adsorbate-free buckled-dimer Si(100)-p(2×2) surface, one impact of a neutral 25 eV C atom, impact along the surface normal, target point offset 0.1 Å from the highest Si, initial lateral distances 0.10 Å to top Si and 1.82 Å to subsurface Si (1.4 Å deep), substrate temperature 0 K, at the time of maximum force on the incident particle by r²SCAN (remark: not checked against measurements; one trajectory, not a mean) -> PE vs. resting slab + distant projectile 17.11 eV
amorphous SiO₂ with 2.1 OSiMe3 and 2.1 OH groups per nm², one impact of a neutral 25 eV Ar atom, 0° incidence, line of flight 1.65 Å from H located 1.5 Å above the top and 0.92 Å from O located 1.2 Å under the top, surface temperature 0 K, at the frame of greatest force on the projectile by r²SCAN+rVV10 on r²SCAN geometries (remark: not checked against measurements; one trajectory, not a mean; a learned potential made the glass) -> PE vs. resting slab + distant projectile 6.74 eV
β-Si₃N₄(0001) (clean, reconstructed surface), one impact of a neutral 25 eV Ar atom, incidence along the surface normal, lateral distance 0.67 Å to the N atom 0.5 Å below the top and 1.64 Å to the Si atom 0.9 Å below the top, slab temperature 0 K, at peak projectile force by r²SCAN+rVV10 on r²SCAN geometries (remark: not checked against measurements; one trajectory, not a mean) -> PE vs. resting slab + distant projectile 8.74 eV
pristine molybdenum (110) surface, one impact of a neutral 5 eV Cl atom, 0 K slab, normal-incidence trajectory whose line lies 0.87 Å from one Mo at the top and 0.84 Å from another Mo 2.1 Å under the top, taken at the projectile's force maximum by r²SCAN+rVV10 on r²SCAN geometries (remark: not checked against measurements; one trajectory, not a mean) -> PE vs. resting slab + distant projectile 1.30 eV
chlorinated monoclinic HfO2(-111), with 2.3 terminal Cl and 6.9 bridging Cl per nm², one impact of a neutral 25 eV Ar atom, incident along the normal, aimed at a point 0.1 Å from the middle of the widest gap between the top atoms, on a line that passes 0.14 Å from O 0.6 Å below the top and 1.89 Å from Hf 0.1 Å below the top, slab at 0 K, at the moment of the greatest force on the projectile by r²SCAN (remark: not checked against measurements; one trajectory, not a mean) -> PE vs. resting slab + distant projectile 12.51 eV
Si0.5Ge0.5(100)-(2×1), with one Cl on each dimer atom, one impact of a neutral 25 eV Kr atom, incident along the normal, aimed at a point 0.1 Å from the highest Si atom, on a line that passes 0.64 Å from Cl 1.9 Å above the top and 0.10 Å from Si at the top, slab at 0 K, at the moment of the greatest force on the projectile by PBEsol on r²SCAN geometries (remark: not checked against measurements; one trajectory, not a mean) -> PE vs. resting slab + distant projectile 7.74 eV